First-principles data

We ran HSE06@PBE on tetragonal Hf₅N₈Si (space group I4̄) (under an applied pressure of 2 GPa) and found that its calculated Eg (direct) is 2.725 eV.